Computed values

Within r2SCAN+rVV10, the band of the bend of OH bonded to two Zr (mixed with the rock of CH3 bonded to Si; the lower in wavenumber of 2 such; 3 modes per cell) at the reacting site after the step O-H* + SiMe3(NMe2) → O-SiMe3* + HNMe2 on hydroxylated (001) face of monoclinic-phase ZrO2 with bridge-bonded OH at an areal density of 7.5 nm⁻² (simulation cell of 1.1 nm²) (remark: such values missed their lab check in r2SCAN+rVV10; the product may have lower forms; less sure, as it couples to atoms that were held) is found to have a harmonic wavenumber (intensity-weighted mean) of 634 cm-1 and a harmonic wavenumber with D in place of H of 502 cm-1.
The Si-Ta pair (Si_Hf–Ta_Hf) in hafnium oxide (HfO2) (space group No. 29) (charge +1, C1 symmetry, local vibrational mode: the 2nd highest of 3, mainly a stretch of O-Si) was studied in r²SCAN (remark: its lab check passed, but had no case like this; the structure may be metastable in r2SCAN), where its harmonic wavenumber equals 877 cm-1 and its harmonic wavenumber (³⁰Si in place of ²⁸Si at the defect's Si) equals 875 cm-1.
The band of the C-H stretch of CH2 bonded to C and three Ru (the higher in wavenumber of 2 such; one mode per cell) at the reacting site after the step ZnEt* → Zn* + Et* (earlier: ZnEt2 dissociates at its bond to Et) on bare Ru(0001) (1.0 nm² cell) was studied in r2SCAN+rVV10 (remark: such values missed their lab check in r2SCAN+rVV10; the product may have lower forms), where its harmonic wavenumber equals 2427 cm-1 and its harmonic wavenumber with D in place of H equals 1787 cm-1.
The band of the symmetric N-H stretch of hydrogen-bonded NH2 bonded to Si (one mode per cell) at the reacting site after the step N-H* + Hf(NMe2)4 → N-Hf(NMe2)3* + HNMe2 on amorphous Si3N4 at surface coverages of 4.3 nm⁻² for NH2 and 4.3 nm⁻² for NH (simulation cell of 1.2 nm²) was studied in r2SCAN+rVV10 (remark: such values missed their lab check in r2SCAN+rVV10; one small patch, and a learned potential made the glass; the product may have lower forms), where its harmonic wavenumber equals 3515 cm-1 and its harmonic wavenumber with D in place of H equals 2541 cm-1.
The band of the O-H stretch of OH bonded to Al (one mode per cell) at the reacting site after the step Al-O-H* + Hf(NMe2)4 → Al-O-Hf(NMe2)3* + HNMe2 (earlier: AlMe3 monomer binds at O-H and loses Me as CH4, then H2O replaces the grafted group's Me with OH, releasing CH4 (twice)) on SiO2(101) (α-cristobalite, 4.9 single silanols/nm²) (simulation cell of 1.6 nm²) was studied in r2SCAN+rVV10 (remark: such values missed their lab check in r2SCAN+rVV10; the product may have lower forms), where its harmonic wavenumber equals 3880 cm-1, its anharmonic wavenumber (Morse estimate) equals 3695 cm-1 and its harmonic wavenumber with D in place of H equals 2826 cm-1.
The C-C pair (C_As–C_As) in cubic boron arsenide (space group No. 216) (charge 0, Cs symmetry, local vibrational mode: the 12th highest of 12 found about its light atoms, in a phonon gap) was studied in r²SCAN (remark: its lab check passed, but had no case like this; the structure may be metastable in r2SCAN; a nearby empty level may soften the modes too much; further local modes may be missing), where its harmonic wavenumber equals 370 cm-1, its harmonic wavenumber (¹³C in place of ¹²C at both of the defect's C) equals 366 cm-1 and its harmonic wavenumber (¹⁰B in place of ¹¹B at a B 1.59 Å from the defect's C) equals 377 cm-1.
Within r2SCAN+rVV10, the band of the O-H stretch of OH bonded to two Ir (one mode per cell) at the reacting site before the step OH* → O* + H* (earlier: OH is adsorbed alone) on bare iridium (111) substrate (simulation cell of 1.0 nm²) (remark: such values missed their lab check in r2SCAN+rVV10) is found to have a harmonic wavenumber of 3641 cm-1, an anharmonic wavenumber (Morse estimate) of 3439 cm-1 and a harmonic wavenumber with D in place of H of 2650 cm-1.
Within r²SCAN, Al on Zn's site next to a vacancy of Zn in wurtzite ZnO (space group P63mc) (charge -1, C1 symmetry, local vibrational mode: the 2nd highest of 7 found about its light atoms, mainly a stretch of O-Al) (remark: its lab check passed, but had no case like this; the defect has a further local mode, which wasn't calculated) is found to have a harmonic wavenumber of 681 cm-1 and a harmonic wavenumber (¹⁸O in place of ¹⁶O at an O 1.79 Å from the defect's Al) of 671 cm-1.
A P-on-In antisite in indium phosphide (InP) (charge 0, C3v symmetry, local vibrational mode: the 6th highest of 6, in a phonon gap) was studied in r²SCAN (remark: its lab check passed, but had no case like this), where its harmonic wavenumber equals 211 cm-1.
Within HSE, the As-S pair (As_Ge–S_Ge) in germanium (Ge) (at the measured lattice, charge +1, C3v symmetry, local vibrational mode: the only one, 2-fold degenerate) is found to have a harmonic wavenumber (64-site cell, one k-point) of 314 cm-1.
The C-La pair (C_Al–La_Al) in sapphire (alumina) (charge 0, C1 symmetry, local vibrational mode: the 3rd highest of 3, mainly a stretch of O-C) was studied in r²SCAN (remark: its lab check passed, but had no case like this), where its harmonic wavenumber equals 951 cm-1, its harmonic wavenumber (¹³C in place of ¹²C at the defect's C) equals 942 cm-1 and its harmonic wavenumber (¹⁸O in place of ¹⁶O at an O 1.44 Å from the defect's C) equals 933 cm-1.
The Ga-N pair (Ga_Sn–N_O) in cassiterite (tin dioxide) (charge +4, C1 symmetry, further mode above the host's phonon bands: the highest of 2, largest on an O with 3 Sn as neighbours) was studied in r²SCAN, where its harmonic wavenumber equals 802 cm-1.
Within r2SCAN+rVV10, the band of the wag of BH2 bonded to two Si (one mode per cell) at the reacting site after the step BH3(g) → BH2* + H* (at neighbouring atoms of two dimers in one row (bare Si and bare Si)) on (2×1) Si(001) with H termination everywhere else (simulation cell of 2.4 nm²) (remark: the product may have lower forms) is found to have a harmonic wavenumber of 831 cm-1 and a harmonic wavenumber with D in place of H of 628 cm-1.
Within rev-vdW-DF2, the band of the bend of NH bonded to three Ti (mixed with the symmetric Ti-N stretch of NH bonded to three Ti; Ti-N stretch of NH bonded to three Ti; the 2nd highest in wavenumber of 3 such; 10 modes per cell) on TiN(111) with a full layer of NH in place of the next N layer (simulation cell of 0.9 nm²) (remark: such values missed their lab check in r2SCAN+rVV10; an idealized termination; less sure, as it couples to atoms that were held) is found to have a harmonic wavenumber (intensity-weighted mean) of 625 cm-1.
C on N's site next to interstitial H in wurtzite AlN (space group P63mc) (charge +4, C1 symmetry, local vibrational mode: the 3rd highest of 4, a bend or wag of H across its bond to C) was studied in HSE06 at r2SCAN's lattice (remark: the structure may be metastable in r2SCAN), where its harmonic wavenumber equals 1167 cm-1.
The Sn-C pair (Sn_C–C_i) in cubic diamond (carbon) (charge -2, Cs symmetry, local vibrational mode: the 3rd highest of 6 found about its light atoms, mostly of atoms other than the defect's C) was studied in PBEsol at r2SCAN's lattice (remark: the defect has a further local mode, which wasn't calculated), where its harmonic wavenumber equals 1494 cm-1.
Within r2SCAN+rVV10, the band of the bend of CH bonded to two C and Rh (mixed with the C-C stretch of CH bonded to two C and Rh; the 4th highest in wavenumber of 6 such; 2 modes per cell) at the reacting site before the step C5H5* + H* → CpH (earlier: CpH dissociates at a bond to H) on bare rhodium (111) substrate (simulation cell of 1.0 nm²) (remark: such values missed their lab check in r2SCAN+rVV10) is found to have a harmonic wavenumber (intensity-weighted mean) of 946 cm-1 and a harmonic wavenumber with D in place of H of 742 cm-1.
Within GGA-PBEsol, the band of the umbrella of CH3 bonded to three Mo (mixed with the antisymmetric deformation of CH3 bonded to three Mo; one mode per cell) at the reacting site before the step Me* → CH2* + H* (earlier: Me is adsorbed alone) on bare molybdenum (110) substrate (simulation cell of 1.1 nm²) (remark: such values missed their lab check in r2SCAN+rVV10) is found to have a harmonic wavenumber of 1183 cm-1.
Within r2SCAN+rVV10, the band of the antisymmetric C-H stretch of CH3 bonded to Al (2 modes per cell) at the reacting site after the step O-H* + O-AlMe2* → (O)2AlMe* + CH4 (earlier: AlMe3 monomer binds at O-H and loses Me as CH4) on amorphous InGaZnO4 with 6.9 OH per nm² (1.2 nm² cell) (remark: such values missed their lab check in r2SCAN+rVV10; one small patch, and a learned potential made the glass; noisy force constants; the product may have lower forms) is found to have a harmonic wavenumber (intensity-weighted mean) of 3087 cm-1, an anharmonic wavenumber (Morse estimate) of 2959 cm-1 and a harmonic wavenumber with D in place of H of 2281 cm-1.
The B-Sc pair (B_Ga–Sc_Ga) in gallium nitride (GaN) (charge 0, Cs symmetry, local vibrational mode: the 3rd highest of 6, mostly of atoms other than the defect's B, in a phonon gap) was studied in r²SCAN (remark: its lab check passed, but had no case like this), where its harmonic wavenumber equals 463 cm-1, its harmonic wavenumber (¹⁰B in place of ¹¹B at the defect's B) equals 465 cm-1 and its harmonic wavenumber (¹⁵N in place of ¹⁴N at an N 1.75 Å from the defect's B) equals 457 cm-1.
Within GGA-PBEsol, the band of the rock of SH2 bonded to Zn (mixed with the wag of SH2 bonded to Zn; the lower in wavenumber of 2 such; 2 modes per cell) at the reacting site before the step S-H* + HfCl4 → S-HfCl3* + HCl on zincblende ZnS(110) surface with one H2S adsorbed per surface Zn atom and 1/3 of the molecules dissociated to SH + H (simulation cell of 1.2 nm²) is found to have a harmonic wavenumber (intensity-weighted mean) of 633 cm-1.
The Hf-H pair (Hf_Al–H_i) in rhombohedral lanthanum aluminate (charge +1, C1 symmetry, local vibrational mode: the highest of 4, an asymmetric La-H-La stretch) was studied in r²SCAN (remark: may depend on the cell's size and k-points), where its harmonic wavenumber equals 1124 cm-1 and its harmonic wavenumber (D in place of the defect's H) equals 815 cm-1.
H in an interstitial position in A-lanthanum oxide (charge -1, D3d symmetry, local vibrational mode: the 3rd highest of 3, mostly of atoms other than the defect's H) was studied in PBEsol at r2SCAN's lattice (remark: its lab check passed, but had no case like this; may lie within the host's longitudinal optical band), where its harmonic wavenumber (70-site cell, one k-point) equals 547 cm-1.
The band of the C-H stretch of CH bonded to two C and Cu (4 modes per cell) at the reacting site after the step RuCp2 → Ru(C5H5)* + C5H5* on bare copper (111) substrate (simulation cell of 0.9 nm²) was studied in rev-vdW-DF2 (remark: such values missed their lab check in r2SCAN+rVV10; the product may have lower forms), where its harmonic wavenumber (intensity-weighted mean) equals 3106 cm-1.
Within r²SCAN, the C-Ga pair (C_As–Ga_As) in gallium arsenide (GaAs) (charge +1, Cs symmetry, local vibrational mode: the highest of 3) (remark: the structure may be metastable in r2SCAN; the ground state's spin is unsure) is found to have a harmonic wavenumber of 575 cm-1, a harmonic wavenumber (64-site cell, one k-point) of 591 cm-1 and a harmonic wavenumber (¹³C in place of ¹²C at the defect's C) of 554 cm-1.
Within GGA-PBEsol, the band of the Hf-Cl stretch of Cl bonded to Hf and W (mixed with the W-O stretch of O bonded to Hf and two W; one mode per cell) at the reacting site after the step HfCl4 → HfCl3* + Cl* on O-covered W(110) (2×1, 0.5 ML, threefold hollows) (simulation cell of 1.1 nm²) (remark: such values missed their lab check in r2SCAN+rVV10; the product may have lower forms) is found to have a harmonic wavenumber of 302 cm-1.
The band of the rock of SiH3 bonded to Si (mixed with the motion of the slab's own bonds; 4 modes per cell) at the reacting site after the step Si2H6(g) → SiH3* + SiH3* (at the two atoms of one dimer (bare Si and bare Si)) on otherwise H-terminated Si0.75Ge0.25(001)-(2×1) (simulation cell of 2.4 nm²) was studied in rev-vdW-DF2 (remark: the product may have lower forms), where its harmonic wavenumber (intensity-weighted mean) equals 502 cm-1.
Within r²SCAN, the C-vacancy pair (C_S–V_W) in 2H-tungsten disulfide (2H polytype, at the measured lattice, charge -2, C1 symmetry, local vibrational mode: the 3rd highest of 4) is found to have a harmonic wavenumber of 532 cm-1 and a harmonic wavenumber (¹³C in place of ¹²C at the defect's C) of 513 cm-1.
N on O's site next to a vacancy of Sc in cubic Sc2O3 (space group Ia-3) (charge 0, C1 symmetry, local vibrational mode: the only one, mainly a stretch of O-N) was studied in r²SCAN (remark: its lab check passed, but had no case like this), where its harmonic wavenumber equals 1436 cm-1, its harmonic wavenumber (¹⁵N in place of ¹⁴N at the defect's N) equals 1410 cm-1 and its harmonic wavenumber (¹⁸O in place of ¹⁶O at an O 1.26 Å from the defect's N) equals 1400 cm-1.
The Cl-P pair (Cl_C–P_Si) in 4H-silicon carbide (4H polytype, charge 0, Cs symmetry, local vibrational mode: the highest of 3, mostly of atoms other than the defect's P, in a phonon gap) was studied in PBEsol at r2SCAN's lattice (remark: its lab check passed, but had no case like this), where its harmonic wavenumber equals 666 cm-1.